Calculated properties

Task: estimate the PBE result for a Pt atom occupying a Co lattice site in CoNiSi4 (space group R-3m, rhombohedral) (on 1 of 4 sublattice sites).
Answer: density of states N(E) averaged over approximately EF ± 0.4 eV 0.212 states/eV per atom

Task: estimate the r2SCAN result for WMoC2 (space group P-3m1).
Answer: density of states N(E) averaged over approximately EF ± 0.4 eV 0.288 states/eV per atom

Task: estimate the PBEsol result for a S atom occupying a N lattice site (site 6 of 6) in Hf2ZrTa3N6 (space group P3m1, trigonal) (on 1 of 24 sublattice sites).
Answer: density of states N(E) averaged over approximately EF ± 0.4 eV 0.301 states/eV per atom

Task: estimate the PBEsol result for B2 NiAl.
Answer: density of states N(E) averaged over approximately EF ± 0.4 eV 0.442 states/eV per atom